Calculated properties

amorphous InGaZnO4 quenched at 3 K/ps, O atom (bonded to 1 In, 1 Ga and 2 Zn; 3.68 Å from the defect) at interstitial H (charge +1; as a hydroxyl; nearest metals Zn at 2.5 Å, In at 2.6 Å, Ga at 2.9 Å, Zn at 2.9 Å and Zn at 3.1 Å)
functional: HSE06 on r2SCAN geometries
remark: such values missed their lab check; a learned potential made the glass; includes a lasting rearrangement of the glass
quadrupole coupling C_Q of ¹⁷O: -1.83 MHz